Computed values

compound	space group	method	enthalpy of formation [eV atom⁻¹]
cubic InAlO$_3$	Pm$\bar{3}$m	PBEsol	-1.9
monoclinic HfZr$_3$Cu$_2$	P2/m	vdW-DF-cx	-0.1